{"compound": "hexagonal LuSc2Te3", "space_group": "P6_3/mmc", "method": "DFT-r2SCAN", "flat-surface absorptance averaged over the solar spectrum [%]": 49, "plasmonic quality factor −ε1/ε2 at 633 nm": 0.62, "R at 633 nm [%]": 46, "VLT of a 10 nm film [%]": 72}